| compound | case | theory | remark | Al 2p3/2 binding energy shift relative to the substrate peak [eV] |
|---|---|---|---|---|
| clean (0001)-oriented α-Al₂O₃ surface | surface Al atom (bonded to 3 O, and to N of the adsorbate; 0.4 Å above the adsorbate-free surface's top heavy atom) beside reacted SiH3(NiPr2) (split into C6H16NSi (on Al and O) and H (on Al)), adsorbate coverage of 0.73 per nm² | PBEsol ΔSCF on r2SCAN+rVV10 geometries | its lab check passed, but had no case like this; other products may be lower | 0.34 |